Computed values

- atomic O adsorbed on TiN(111), with a full layer of O in the places of the next N, and H on one O in three, coverage 1.08 per nm²: rev-vdW-DF2 (remark: an idealized termination; a bond of the surface opens) shortest adsorbate–surface O–Ti distance 1.82 Å
- CO/C54-TiSi2(001) adsorption system with a bare substrate, coverage 0.64 per nm², intact: rev-vdW-DF2 (remark: the thin slab distorts; the surface is metastable, as it has a lower form) shortest adsorbate–surface O–Ti distance 1.97 Å